Simulation summary

compound & case & functional & remark & result \\
\hline
step CH$_3$CH(CH$_3$)OH* → CH$_3$CH(CH$_3$)O* + H* on hfac-precovered Ru(0001) (1.3 hfac/nm²) & 1.59 nm² cell, hfac: hexafluoroacetylacetonate & optB88-vdW//rev-vdW-DF2 & the same calculation in rev-vdW-DF2 missed its lab check on clean surfaces' barriers; the barrier may be too high, as the path starts above the reactants' lowest state; any barrier to entering the layer is left out & apparent activation barrier, referenced to the gas-phase reactant -0.42 eV \\
the reaction N2H4* → NH2NH* + H* on Mo(110) precovered with 1.1 C6H6 per nm² & 1.75 nm² cell & rev-vdW-DF2 & this method missed its lab check on clean surfaces' barriers; any barrier to entering the layer is left out & apparent activation barrier, referenced to the gas-phase reactant -1.06 eV \\
reaction Rh(cod)(Cp)* → Rh(cod)* + (Cp)* on Rh(211) precovered with 11.2 H per nm² & 1.78 nm² cell, cod: 1,5-cyclooctadiene & rev-vdW-DF2 & this method missed its lab check on clean surfaces' barriers; the barrier may be too high, as the path starts above the reactants' lowest state & apparent activation barrier, referenced to the gas-phase reactant -1.55 eV; ΔE$_{TS}$ relative to the clean surface (gas-phase reference for both) 1.38 eV \\